According to GAM, In4N2AsSb (P-4m2, #115) (uniaxial strain ∥ [100]: +1.5%, transverse dimensions constant) has an average DOS within approximately ±0.2 eV of the Fermi level of 0.253 states/eV per atom.
According to PET-MAD-S 1.6 (machine-learned potential), VTi5C6 (C2/m, #12) has a lowest zone-center optical phonon frequency (negative if imaginary) of 190.6 cm^-1.
According to PET-OMat-S (machine-learned potential), Fe4PtNi (P6/mmm, #191) (biaxial ε∥ = +2%, (0001) plane) has an atomic volume of 11.8 A^3/atom.
At the GW (G₀W₀@r2SCAN) level, Sn3Br2I4 (P-3m1, #164) (pressurized to 2 GPa) shows a theoretical minimum direct band gap of 2.394 eV.
At the PET-OMAD-S (machine-learned potential) level, LaYSbBi (R3m, #160) shows a bulk modulus K of 52 GPa.
According to PET-MAD-S 1.6 (machine-learned potential), SnGeCSi5 (P222, #16) (-3% [001] uniaxial strain) has an E_strained − E_unstrained of 5.386 meV atom⁻¹ and an applied uniaxial stress (σ > 0 for tension) of -2.944 GPa.
According to LDA+U+SOC, Ba2FePbO6 (Fm-3m, #225) (remark: not the ground state) has an average DOS within approximately ±0.2 eV of the Fermi level of 0.143 states/eV per atom, a highest spin magnetic moment among all atomic sites of 3.617 Bohr magnetons and a maximum absolute local orbital moment of 0.017 Bohr magnetons.
According to r²SCAN, WP (Fm-3m) has a ρ of 11.82 g/cc, a mean nearest-neighbour distance of 2.471 Å, an a-axis lattice constant of 4.942 Å and a closest interatomic contact involving tungsten of 2.471 Å. As measured, WP (MnP-type, Pnma) has a density of 12.3 g/cm³.
At the r²SCAN level, TaNb5P6 (Amm2, #38) shows an a-axis lattice constant of 6.642 Å, a b of 3.328 Å, a lattice parameter c of 17.32 Å, a ρ of 7.213 g/cc, a mean nearest-neighbour distance of 2.539 Å and a shortest Nb–X distance (X in the first shell) of 2.540 Å.
At the HSE level, Ag2MgZrSeS3 (Pm, #6) shows a theoretical minimum direct band gap of 1.822 eV.
At the r2SCAN+rVV10 level, NiCl2 (P21/c) (on the lattice of PdCl2) shows a mean nearest-neighbour distance of 2.233 Å and an average distance from the Ni site to its 4 nearest neighbors of 2.234 Å.
According to PET-OMat-S (machine-learned potential), Sc4TiSe3 (Cmmm, #65) (remark: not the ground state; without LO-TO splitting) has a highest phonon wavenumber at q = 0 (without LO–TO splitting) of 266 cm^-1.
According to revTPSS, 1T-PdSe2 (P-3m1, #164) (-2.4% [0001] uniaxial strain) has an average DOS within approximately ±0.2 eV of the Fermi level of 0.392 states/eV per atom, an average band velocity magnitude at EF of 5.603 10⁵ m/s, an E_strained − E_unstrained of 1.595 meV atom⁻¹ and an applied uniaxial stress (σ > 0 for tension) of -1.037 GPa.
At the MVS level, Ca2CoI6 (P-31m, #162) (pressurized to 1 GPa) shows a net magnetic moment μ of 0.33 μ_B/atom.
At the AM05 level, Sc3Pd2Sn4 (P-6, #174) shows an average DOS within approximately ±0.2 eV of the Fermi level of 0.744 states/eV per atom.
At the MACE-MPA-0 (machine-learned potential) level, PbIn2O4 (Fd-3m, #227) shows a G_VRH of 19.84 GPa, a Hill-averaged Young's modulus of 55.99 GPa, an elastic stiffness c11 of 129.3 GPa, an elastic stiffness c12 of 92.33 GPa, an elastic stiffness c44 of 20.81 GPa and a Poisson's ratio (Hill) of 0.411.